Crystal	Symmetry	System	Theory	Remark	Result
zinc blende gallium arsenide	No. 216	oxygen at the arsenic position, charge 0, spin 1/2, about C3v symmetry, nucleus: Ga with 3 As at 2.46 Å, with the most spin	PBEsol on HSE06 geometries	this charge is never the stable one; the isotropic part lacks core polarization	A_iso(⁶⁹Ga) 1193 MHz; Ga-69 dipolar hyperfine constant A_dip (A∥ = A_iso + 2A_dip) 57.0 MHz
amorphous phase of In-Ga-Zn-O with 1:3:2 cation stoichiometry	-	O atom (bonded to 1 In, 1 Ga and 2 Zn at 1.86 to 2.27 Å), defect-free, quenched sample 4	HSE06 on r²SCAN geometries	such values missed their lab check; a learned potential made the glass	¹⁷O quadrupolar coupling constant C_Q -2.72 MHz
ZB AlN containing 8.33% indium (cation basis)	-	stress-free, one quasi-random Al44In4N48 cell	HSE06 on r²SCAN+rVV10 geometries	not checked against measurements	ΔE relative to wurtzite 53.6 meV per formula unit
α-cristobalite SiO2(101) surface with a single-silanol density of 4.9 nm⁻²	-	reaction O-HfCl3* + O → O-HfOCl2* + Cl (ligand's substitution by a radical; following O-H* + HfCl4 → O-HfCl3* + HCl; the grafted Hf is bonded to one O and one OH of the surface), 1.63 nm² cell	rev-vdW-DF2//r²SCAN+rVV10	not checked against measurements	reaction energy ΔE, separated reactants → separated products -0.14 eV
*CH3CH → *CH3C + *H over Mo(111)	-	-	rev-vdW-DF2	not checked against measurements	reaction energy for separately adsorbed reactants and products -0.62 eV
intermediate in the gas-phase formation of AlHF2 and BH2F from AlF3 and BH3 via ligand exchange	-	singlet, with both the old and the new bonds	ωB97M-V//ωB97X-D3(BJ)	not checked against measurements	relative enthalpy at 298 K (vs. separated reactants) -84.4 kJ mol⁻¹
isolated system of one neutral titanium atom and one neutral krypton atom	-	lowest electronic state found, the interaction energy over the bare nuclei's repulsion	scalar-relativistic r²SCAN	not checked against measurements; r2SCAN's free Ti atom has a configuration that isn't the lowest in CCSD(T)	screening function at an interatomic distance of 1.5 Å 0.00257; screening function at an interatomic distance of 1.6 Å 0.00189; screening function at an interatomic distance of 1.8 Å 0.00102; screening function at an interatomic distance of 2 Å 0.000522; screening function at an interatomic distance of 2.2 Å 0.000254; screening function at an interatomic distance of 2.4 Å 0.000118
H interstitial at the SiO2/Si0.75Ge0.25(110) interface (Si0.75Ge0.25 strained to Si)	-	0.1 Å into the Si0.75Ge0.25 from interface 2, bonded to 2 Si at charge +1, bonded to 1 Si at charge -1	HSE06 hybrid DFT	one site in one model	total spin moment in charge state -1 0.00 μ_B; minimum bond length at the H atom (H–Si bond), charge state -1 1.518 angstrom; atomic charge of H in the intrinsic atomic orbital basis, charge state -1 -0.16 e
gas-phase reaction CuCp(PH3) → CuCp + PH3	-	-	a collision-limit estimate on PBE0-D3(BJ)	not checked against measurements	upper bound on log10(k∞/s⁻¹) at 200 °C -1.9; upper bound on log10(k∞/s⁻¹) at 300 °C 1.5; upper bound on log10(k∞/s⁻¹) at 400 °C 4.0
Al2Y	No. 227	nitrogen interstitial	DFT (PBEsol)	not checked against measurements	formation energy relative to the most stable N site in the extreme Al-rich limit, where a native defect has zero formation energy 0.00 eV; formation energy relative to the most stable N site in the extreme Y-rich limit, where a native defect has zero formation energy 0.00 eV; formation energy relative to the most stable N site, at the midpoint of the chemical potential range 0.00 eV
amorphous phase of In-Ga-Zn-O with 3:1:2 cation stoichiometry	-	O atom (bonded to 1 In, 1 Ga and 2 Zn; 3.01 Å from the defect) at an O vacancy holding two H (charge 0; as two H on metals; the missing O was bonded to 2 In and 1 Ga; nearest metals Ga at 1.8 Å, In at 2.1 Å, In at 2.4 Å, Ga at 3.4 Å and Zn at 3.5 Å)	r2SCAN meta-GGA	not checked against measurements; a learned potential made the glass; with the core hole its sign may differ	initial-state ΔBE(O 1s) vs. the O mean in the defect-free film 1.16 eV; initial-state oxygen 1s core-electron binding energy minus that of the same atom without the defect 0.21 eV
gas-phase reaction Zr(NEt2)4 + HF → ZrF(NEt2)3 + HNEt2	-	-	ωB97M-V//PBE0-D3(BJ)	not checked against measurements; the reactants first form a complex; the barrier from the reactants' complex may be much higher	enthalpy of activation, ΔH‡, at T = 298 K for a single step, with separated reactants as the zero of enthalpy -42.6 kJ mol⁻¹; single-step activation free energy from separated reactants at 298 K and 1 bar 4 kJ mol⁻¹; single-step activation free energy from separated reactants at 500 K and 1 bar 37 kJ mol⁻¹; single-step activation free energy from separated reactants at 700 K and 1 bar 70 kJ mol⁻¹
amorphous Si3N4 with surface densities of 4.3 NH2 and 4.3 NH per nm²	-	reaction N-[C4H8O]* + HfI4 → N-HfI3* + [C4H8O]I* at a full inhibitor layer of butanal (bound by butanal → C4H8O*; 0.9 per nm²), 1.16 nm² cell, gas at 10 Pa	transition-state theory on r²SCAN+rVV10	not checked against measurements; an unconfirmed saddle; its edge-sharing tetrahedra may be unusually reactive; one patch of a glass that a learned potential made; the product can fall back, so it assumes a further step that takes 1 s; the slab has a lower form; with estimated vibrations	log₁₀ of the net reaction rate per surface site (s⁻¹) at 150 °C, side reactions ignored -2.0; log₁₀ of the net reaction rate per surface site (s⁻¹) at 250 °C, side reactions ignored -1.6; log₁₀ of the net reaction rate per surface site (s⁻¹) at 350 °C, side reactions ignored -2.5
wurtzite GaN with 25% Nd on the cation sublattice	-	stress-free, one quasi-random Ga36Nd12N48 cell	HSE06 hybrid DFT	not checked against measurements	stiffened longitudinal acoustic velocity along c 6.44 km s⁻¹
SiBr adsorbed on Si-terminated TiSi(210) (axes b < c < a)	-	-	rev-vdW-DF2	some starts fell apart, so it may be short-lived	total net Bader charge summed over the adsorbate atoms -0.42 e; work function change upon adsorption at one adsorbate per 0.97 nm² 0.11 eV; highest unscaled harmonic adsorbate frequency ω_max 281 1/cm
C in place of one Ru atom 2.1 Å below the Ru(0001) surface	-	C relaxes off the site	BEEF-vdW on rescaled rev-vdW-DF2 geometries	the same calculation in rev-vdW-DF2 missed its lab check on pure metals	energy cost of replacing one ruthenium atom by carbon, relative to gaseous CH4 less 2 H2 and to solid ruthenium 4.08 eV; solute segregation energy (zero at the corresponding site 4.2 Å deep, negative where this site is more stable) -0.43 eV
a-HfO2 slab with 6.7 surface OH per nm²	-	reaction Ru(dmbd)(CO)3 → Ru(dmbd)(CO)2* + CO (Ru(dmbd)(CO)3 = tricarbonyl(2,3-dimethylbutadiene)ruthenium), 1.19 nm² cell, gas at 10 Pa	transition-state theory on optB88-vdW//r²SCAN+rVV10	r2SCAN+rVV10 missed its lab check on sticking probabilities; one patch of a glass that a learned potential made; other bonds change too; the saddle may be that of another motion	log₁₀ of the net reaction rate per surface site (s⁻¹) at 150 °C, side reactions ignored -8.3; log₁₀ of the net reaction rate per surface site (s⁻¹) at 250 °C, side reactions ignored -6.9; log₁₀ of the net reaction rate per surface site (s⁻¹) at 350 °C, side reactions ignored -6.0; log₁₀ of the net reaction rate per surface site (s⁻¹) at 450 °C, side reactions ignored -5.3
titanium disilicide	No. 63	[100](010) slip, between atomic planes 1.58 Å apart, axes a < c < b	r2SCAN meta-GGA	-	Burgers vector magnitude of the slip 3.527 angstrom
α-AlF3(01-12) with one added AlF3 unit	-	ligand transfer F* + Al(CH3)3 → CH3* + AlF(CH3)2, which hands CH3 to the added Al atom (originally bonded to 5 F), 1.92 nm² cell	RPBE//r²SCAN+rVV10	r2SCAN+rVV10 missed its lab check on barriers; a higher saddle may lie on the way; much of the barrier may be the way back from a partly reacted state; the barrier may be largely the molecule's release from another site	E(TS) − E(adsorbed state) 0.86 eV; energy of the transition state relative to the isolated reactants 0.28 eV; transition-state energy relative to the adsorbed products 1.59 eV; maximum energy climb along the path through desorption, from any state to a later one 0.96 eV
wurtzite AlN with 12.5% B on the cation sublattice	-	stress-free, one quasi-random Al42B6N48 cell	DFT (PBEsol)	-	stiffened longitudinal acoustic velocity along c 11.03 km s⁻¹
amorphous In-Ga oxide (In:Ga = 1:2)	-	O atom (bonded to 2 In and 1 Ga; 3.29 Å from the defect) at interstitial H (charge -1; as a hydroxyl; nearest metals In at 2.6 Å, In at 2.7 Å, Ga at 2.9 Å, Ga at 3.0 Å and Ga at 3.2 Å)	r2SCAN meta-GGA	not checked against measurements; a learned potential made the glass; metals trap two of the electrons, and in HSE06 such forms are almost never as stable as charge +1; includes a lasting rearrangement of the glass; without the cell's charged background, about 0.2 eV higher per unit of positive charge; with the core hole its sign may differ	initial-state ΔBE(O 1s) vs. the O mean in the defect-free film 0.00 eV; initial-state oxygen 1s core-electron binding energy minus that of the same atom without the defect -0.12 eV
HfO2 (polar orthorhombic Pca2₁) doped with Fe on 12.5% of the cation sublattice and charge-balanced by vacancies on 3.12% of O sites	-	stress-free, one quasi-random Hf28Fe4O62 cell, uniform polarization reversal with oxygen crossing the cation planes, through Pbcm	DFT-LDA	not checked against measurements; includes an atom's hop to another site	polarization switching barrier 130.7 meV per formula unit; energy of the switched state referenced to the as-built state, dopants staying on the same sites 19.6 meV per formula unit
TiOsGe	No. 46	r2SCAN structure, axes c < a < b	r2SCAN meta-GGA	-	ρ₀λ product along a (constant mean free path approximation) 29.3 ×10⁻¹⁶ Ω m²; ρ₀λ product along b (constant mean free path approximation) 77.7 ×10⁻¹⁶ Ω m²; ρ₀λ product along c (constant mean free path approximation) 68.0 ×10⁻¹⁶ Ω m²; resistivity-mean free path product ρλ in the constant-λ approximation (from the orientationally averaged conductivity) 48.6 ×10⁻¹⁶ Ω m²
amorphous In-Zn mixed oxide with a molar In-to-Zn ratio of 1:5	-	Zn atom (bonded to 3 O and 1 H; to 4 O without the defect; 1.66 Å from the defect) at interstitial H (charge -1; as H on metal; nearest metals Zn at 1.6 Å, Zn at 1.7 Å, Zn at 2.7 Å, Zn at 2.7 Å and Zn at 2.8 Å)	r2SCAN meta-GGA	such values missed their lab check; a learned potential made the glass; usually not the lowest form at this charge	⁶⁷Zn NQCC (C_Q) 20.2 MHz; quadrupolar asymmetry 0.63